| compound | symmetry | system | functional | remark | result | measured |
|---|---|---|---|---|---|---|
| Mo2 N3 Nb1 | No. 187 | - | PBEsol | - | ΔE_f -0.83 eV/atom | - |
| full-Heusler Co2FeAl | - | +1.5% [001] uniaxial strain, lateral dimensions fixed | PBE | - | theoretical E_g 0.00 eV | - |
| tetragonal bismuth(III) oxybromide | No. 129 | [100] axis strained uniaxially by +1.5% | r2SCAN+D3(BJ) | - | electron effective mass 0.37 mₑ | - |
| Au1 La1 O2 | No. 194 | - | MACE-MPA-0 (machine-learned potential) | - | cell volume per atom 19.6 Å3/atom | - |
| CrB-type CuZr | - | - | PBEsol | - | lattice parameter a 3.186 Å; unit-cell edge length b 10.39 Å; lattice parameter c 4.086 Å; mass per unit volume 7.597 g/cm3; mean nearest-neighbor separation 2.619 Å; distance from zirconium to the closest atom in its first coordination shell 2.726 Å | CuZr (amorphous): density = 7.3 g/cm³ (metallic glass) |
| Mo1 S3 Se3 W2 | No. 8 | (001) biaxial strain, ε_∥ = +1.5%, ε_⊥ = 0 | optB86b-vdW | - | theoretical direct band gap 1.368 eV | - |
| Ag4 Cu3 Sn3 | No. 38 | at 10 GPa | rev-vdW-DF2 | - | cell volume per atom 17.3 Å3/atom | - |
| CaPbCrNbO6 | F-43m | - | r2SCAN | - | electron effective mass 0.64 mₑ | - |
| TaVNbCN2 | Amm2 | - | r2SCAN | - | cell volume per atom 10.9 Å3/atom | - |
| Mo1 S5 Se3 W3 | No. 6 | - | GW (G0W0@PBE) | - | theoretical direct band gap 1.720 eV | - |
| Ge1 Pt1 Zr1 | No. 216 | - | SCAN | without LO-TO splitting | top zone-centre optical mode 232 cm^-1 | - |
| O6 Sr2 V1 Zr1 | No. 123 | +1.5% isotropic strain within the (001) plane | HSE06 | - | theoretical E_g 0.00 eV | - |
| cubic perovskite BaMoO3 | Pm-3m | - | PBEsol | - | cell volume per atom 12.9 Å3/atom | - |
| Ag1 Cl6 Cu1 Tc1 | No. 146 | - | optB88-vdW | - | ΔE_f -0.77 eV/atom | - |
| B1 O3 P1 Pb3 | No. 194 | - | PBEsol | - | polycrystalline shear modulus in the Voigt-Reuss-Hill approximation 24.05 GPa; VRH-averaged elastic modulus E 62.53 GPa; C11 136.5 GPa; C12 63.98 GPa; C13 29.49 GPa; C33 44.14 GPa | - |
| Ir1 Pt1 S2 Te2 | No. 8 | -0.75% isotropic strain within the (001) plane | PBE+D3(BJ) | - | cell volume per atom 19.8 Å3/atom | - |